Simulation summary

r2SCAN+D4 run on zincblende aluminum phosphide (space group F-43m, no. 216) finished: heat of formation = -0.73 eV per atom; vs experimental value: formation enthalpy = -160 kJ/mol